r²SCAN0 gives Cs15AgCa16I16Br32 [Cm] a computed E_gap of 5.8 eV.
r2SCAN gives V4Pd2C3 [R-3m] a ΔEf of -0.5 eV/atom.
HSE06 predicts that Ca3PbO4 [I4/mmm] has a magnetization M of 0.0 Bohr magnetons per atom.
r²SCAN+rVV10 predicts that Sn4Se3S5 [R3m] has a B0 of 45 GPa.
r2SCAN predicts that the (10-14) face of Pt2CuSn4 [R-3m] has a vacuum work function of 4.4 eV.
r2SCAN predicts that Mn4AlB4 [Immm] has a magnetization M of 0.0 Bohr magnetons per atom.
r²SCAN+D4 predicts that Ta2Se [P4/ncc] has a magnetization M of 0.0 Bohr magnetons per atom.
r²SCAN+rVV10 predicts that SbTe3 [P-3m1] has a magnetization M of 0.0 Bohr magnetons per atom.
r2SCAN gives the (011) face of Cu6PdO8 [Immm] an E_surf of 0.9 J m⁻².
r2SCAN gives Ti5Os4 [P-3m1] a B0 of 238 GPa.
r²SCAN+rVV10 predicts that GaAl2P3 [Cmc21] has a magnetization M of 0.0 Bohr magnetons per atom.
r2SCAN gives the (10-14) face of ScTiN2 [R-3m] a vacuum work function of 2.4 eV.